Within MEAM (force field), C4Si (R3m) (-1.2% uniaxial strain along [0001]) is found to have a strain energy Es of 1.962 meV/atom and a σ_uniaxial (tensile > 0) of -7.676 GPa.

Within r²SCAN, orthorhombic Ag₂Se₃ (#71) (in the Ag₂Te₃ lattice) is found to have an average distance from each atom to its closest neighbor of 2.747 Å and a mean distance between the Se site and its first-shell neighbors of 2.951 Å.

Within PBEsol, tetragonal Ga₃AuCa (#107) is found to have a volume of 19.5 Å³ per atom.

Within MACE-MPA-0 (machine-learned potential), NiPdSi2 (P4mm) (remark: without LO-TO splitting) is found to have a highest-frequency Γ mode without LO–TO splitting of 340 1/cm.